At the r2SCANh level, Sn2Ge3SiN8 (R3m) shows a calculated band gap of 2.73 eV.

At the DFT-HSE06 level, HfAlC₂ (P4/mmm) shows a calculated band gap of 0.00 eV.

At the DFT-HSE06 level, In₄BAs₅ (R3m) shows a calculated band gap of 0.00 eV.

According to DFT-HSE06, magnesium cyanamide (R3̄m) has a calculated band gap of 5.13 eV.

According to optB88-vdW, D019 Ti₃Sn has a calculated band gap of 0.00 eV.

According to DFT-HSE06, TiW6 (R-3m) has a calculated band gap of 0.00 eV.

According to DFT-HSE06, BaPO₃ (C2/m) has a calculated band gap of 2.29 eV.

At the mBJ level, Pb₄CdTe₃Se₂ (C2/m) shows a calculated band gap of 0.73 eV.

According to LAK, B₃PSb₂ (P3m1) has a calculated band gap of 0.91 eV.

At the DFT-HSE06 level, Na2Ga2OSe3 (C2) shows a calculated band gap of 2.70 eV.

At the DFT-r2SCAN level, La₂PtAgZn₄ (Amm2) shows a calculated band gap of 0.00 eV.

At the PBE0 level, KSO₄ (P1̄) (remark: doubtful: it relaxed to a cell whose proportions differ from the given one's by over 8%) shows a calculated band gap of 7.57 eV.

According to HSE06+D3(BJ), gamma-indium monoselenide (R3m) (under 1.5 GPa) has a calculated band gap of 1.22 eV. Measurements on InSe (γ, R3m) at ambient pressure find a band gap of 1.25 eV (single crystal, 298 K, PL peak energy, exfoliated multilayer flake about 20 nm thick, photoluminescence).

According to DFT-HSE06, Cu₂CoCrO₄ (C2/m) (ε_biax = +2.4% in the (001) plane, all other strains zero) has a calculated band gap of 2.50 eV.

At the DFT-PBEsol level, VTaNb (P3m1) shows a calculated band gap of 0.00 eV.

According to DFT-HSE06, LiSr2CuSb2 (P-6m2) (on the lattice of LiSr2CuAs2) has a calculated band gap of 0.62 eV.